formula & space group & system & functional & remark & result \\
\hline
cerium oxide CeO$_{2}$ & Fm$\bar{3}$m & fluorite phase, (001)[110] shear deformation with the remaining strain components free to relax & r²SCAN & - & lowest phonon frequency on a small supercell's q-grid at shear strain γ = 17.5% (zone-center acoustic modes omitted, negative for an unstable mode) 1.65 THz; lowest phonon frequency on a small supercell's q-grid at shear strain γ = 21% (zone-center acoustic modes omitted, negative for an unstable mode) -0.59 THz \\
amorphous Ta$_{2}$O$_{5}$ surface bearing 4.7 OH groups per nm² & - & HfCl4 adsorbed on a full inhibitor layer of ethanol (bound by EtOH + OH* → C2H5O* + H2O; 4.7 per nm²), less one molecule per cell,, surface cell area 1.27 nm² & transition-state theory on optB88-vdW//r²SCAN+rVV10 & not checked against measurements; one patch of a glass that a learned potential made; the slab has a lower form; with estimated vibrations & Arrhenius parameter E$_{a}$ of molecular desorption at 250 °C 1.28 eV; lg(k$_{des}$/s⁻¹), molecular desorption, T = 150 °C 2.2; lg(k$_{des}$/s⁻¹), molecular desorption, T = 250 °C 5.2; lg(k$_{des}$/s⁻¹), molecular desorption, T = 350 °C 7.1 \\
wurtzite-structure (B4) CoO(0001) with 5.7 bridging OH per nm², standing in for the native oxide of cobalt & - & tetrakis(dimethylamido)hafnium adsorbed on a full inhibitor layer of butanethiol (bound by BuSH + OH* → C4H9S* + H2O; 5.7 per nm²), less one molecule per cell,, 1.40 nm² supercell, gas pressure 10 Pa & transition-state theory on r²SCAN+rVV10 & not checked against measurements; with estimated vibrations & log10 θ$_{mol}$,eq (fractional, non-reactive) at 250 °C -10.6 \\
amorphous SiC:H with a hydrogen content of 42 at.% (simulation cell Si$_{40}$C$_{44}$H$_{60}$) & - & reaction Si-Si + NH3 → Si-NH2 + H-Si of one molecule with one Si-Si bond, single site chosen for a low-energy TS: bond length 2.47 Å, Si under attack bound to 3 C and 1 Si, departing Si bound to 3 C and 1 Si with angles of 101°, 110° and 119° to that bond & rev-vdW-DF2 on r²SCAN+rVV10 geometries & barely checked against measurements; the glass is a bond-switching model; probably about 0.2 eV too low, to judge by coupled cluster on molecules & barrier height ΔE‡ relative to the infinitely separated molecule and glass 1.58 eV; ΔE‡ relative to the molecule's lowest minimum beside the bond 0.75 eV \\
a 2-atom Cu cluster on bare TiC(100) & - & lowest form found, unreacted with the surface & r²SCAN+rVV10 & this method missed its lab check & energy gain per atom on clustering of isolated adatoms (positive if clustering is favourable) 0.38 eV; reaction energy for cluster(N) → cluster(N−1) + isolated adatom, all adsorbed 0.76 eV; energy per atom relative to the bulk metal 1.14 eV; per-atom atomisation energy of the adsorbed cluster into gas-phase atoms, leaving the clean slab 3.00 eV \\
Er-substituted wurtzite GaN (41.7% cation-site substitution) & - & zero stress, one Ga$_{28}$Er$_{20}$N$_{48}$ special quasirandom structure (SQS) & r²SCAN+rVV10 & the same calculation in HSE06 missed its lab check; 4f levels left out & calculated band gap E$_{g}$ (counting any defect levels) 2.2 eV \\
the gas-phase ion-pair formation e⁻ + ReOCl → ReCl⁺ + O⁻ + e⁻ & - & - & r²SCAN-D4//ωB97X-D3(BJ) & not checked against measurements; includes a large, rough spin-orbit shift & thermochemical threshold at 0 K 13.30 eV \\
gas-phase electron-impact dissociative ionization BBr$_{3}$ + e⁻ → Br⁺ + BBr$_{2}$ + 2e⁻ & - & - & B2GP-PLYP-D3(BJ)//ωB97X-D3(BJ) & not checked against measurements & thermochemical threshold at 0 K 15.86 eV \\
amorphous HfO2 with 6.7 OH per nm² & - & reaction C5H7O2* + H* → Hacac at a full inhibitor layer of acetylacetone (enol) (bound by Hacac + OH* → C5H7O2* + H2O; 3.3 per nm²), 1.19 nm² cell & transition-state theory on r²SCAN+rVV10 & this method missed its lab check on layers' densities and losses; one patch of a glass that a learned potential made & log10[k$_{des}$(product) (s⁻¹)] at 250 °C 3.7 \\
multilayer WSe$_{2}$ with 4 layers arranged as AbA–BcB–CaC–AcA & - & stacking listed bottom to top, anions in uppercase & r²SCAN+rVV10 & not checked against measurements & difference in mean electrostatic potential at the atomic sites (layer 2 minus layer 1, counted from the bottom) -40.3 mV; interlayer charge transfer (electrons moving from layer 1 up to layer 2) 1.34 ×10¹² cm⁻²; difference in mean electrostatic potential at the atomic sites (layer 3 minus layer 2, counted from the bottom) -48.1 mV; interlayer charge transfer (electrons moving from layer 2 up to layer 3) 1.44 ×10¹² cm⁻²; difference in mean electrostatic potential at the atomic sites (layer 4 minus layer 3, counted from the bottom) -7.9 mV; interlayer charge transfer (electrons moving from layer 3 up to layer 4) 0.08 ×10¹² cm⁻² \\
the reaction CH3N(C)CHCN(C)CH3* → CH3N(C)CHC* + CH3NC* on Co(0001) & - & - & rev-vdW-DF2 & not checked against measurements & reaction energy at infinite separation of the adsorbed species -0.19 eV \\
hafnium nitride HfN & Fm$\bar{3}$m & Si$_\text{N}$ defect & optB86b-vdW on r²SCAN geometries & not checked against measurements & defect formation energy of dissolved Si, chemical potentials set by bulk Si and N$_{2}$ 5.94 eV \\